Calculated properties

Task: estimate the RPBE ΔSCF on r2SCAN+rVV10 geometries result for a surface Ru atom (bonded to 9 Ru, and to N of the adsorbate; 0.1 Å above the adsorbate-free surface's top heavy atom) beside intact adsorbed NH3 on Ru(0001) (clean surface) (at a coverage of 0.99/nm²).
Answer: core-level Ru 3d5/2 binding energy (from the Fermi level, calibrated to one measured line) 279.84 eV and core-level Ru 3d5/2 binding-energy shift (relative to the substrate's own line) -0.15 eV